Formula, Symmetry, Case, Theory, Remark, Donor level (1+/0) above E_v [eV], Donor level (1+/0) below E_c [eV]
AgCuAl2Te4, I-42m, Co on Cu's site, r2SCAN+rVV10 with HSE06 band edges, further charges may be stable, 0.53, 0.96